Simulation summary

According to DFT-PBEsol, ZnMgSrF₆ (space group P312) has a formation energy per atom of -3.3 eV per atom.

At the BLYP level, Al₂Ga₂ZnMgO₈ (space group Imm2) (remark: doubtful: it includes the strain energy of another functional's geometry) shows a formation energy per atom of -2.4 eV per atom.

According to DFT-HSE06, PtPdPTe₃ (space group C2/m) (remark: doubtful: it includes the strain energy of another functional's geometry) has a formation energy per atom of -0.3 eV per atom.

At the PET-OMat-S (machine-learned potential) level, Sr3NiAu (space group C2/m) shows a formation energy per atom of -0.3 eV per atom.